At the GGA-PBEsol level, a Co interstitial in cubic diamond (carbon) (net charge -1 e) (remark: from a small supercell, whose images affect the defect strongly) shows a distance from Co to C (the 3 nearest C) of 1.73 Å, a stretching force constant between Co and C (the 3 nearest C) of 26.7 eV/Å², a distance from Co to C (the 4th to 6th nearest C) of 1.79 Å, a stretching force constant between Co and C (the 4th to 6th nearest C) of 20.1 eV/Å², a distance from Co to C (the 7th nearest C) of 1.94 Å and a stretching force constant between Co and C (the 7th nearest C) of 13.4 eV/Å².

At the GGA-PBEsol level, Co on Si's site in 4H-SiC in P63mc (4H polytype, hexagonal (h) Si site, charge +1) (remark: from a small supercell, whose images affect the defect strongly) shows a distance from Co to C (the 4 nearest C) of 1.87 Å and a stretching force constant between Co and C (the 4 nearest C) of 9.0 eV/Å².